* cubic ordered Mg0.75Cd0.25Te (P-43m), interstitial O, an ordered alloy: r2SCAN+rVV10 minimum O–Mg interatomic distance in charge state +1 1.97 angstrom, minimum O–Mg interatomic distance in charge state -2 1.95 angstrom